Calculated properties

Task: estimate the ωB97X-D3(BJ) result for gaseous SiCpH2⁻ (singlet, anion of: (cyclopentadienyl)dihydridosilicon).
Answer: Hirshfeld charge on the Si atom -0.20 e, Hirshfeld charge on the cyclopentadienyl ligand -0.48 e and Hirshfeld charge on each lone H on the central Si -0.16 e